Formula	Space group	System	Method	ΔH_f [eV per atom]
FeTh2N4	I4/mmm	-	DFT (PBEsol)	-1.2
GeS3	C2	-	r²SCAN+rVV10	-0.3
Mg2Nb2VO8	C2/c	-	r²SCAN+U	-2.9
Co3Pt2Cu3	P4mm	-	DFT (r2SCAN)	-0.1
ZnScInSe4	Imma	-	r²SCAN+rVV10	-1.2
CsAgSn2	Fd-3m	-	DFT (r2SCAN)	-0.2
Rb2Ba2OTe2	I4/mmm	-	DFT (r2SCAN)	-1.9
CoPt2IrTe6	P2/m	NSP calculation	r²SCAN+rVV10	-0.3
GdO	F-43m	-	DFT (r2SCAN)	-2.9
Hf2SnO6	P42/mnm	-	r²SCAN+rVV10	-3.2
BaSrZrO4	Cmcm	-	DFT (r2SCAN)	-3.4
CoPdGe	Pnma	-	DFT (PBEsol)	-0.3
SnOS	R-3m	-	r²SCAN+rVV10	-1.1
Rb2CuPd2S4	Fmmm	-	r²SCAN+rVV10	-0.8
IrVO3	Pm	-	r²SCAN+U	-1.7
ZrWO5	P-1	-	r²SCAN+rVV10	-2.9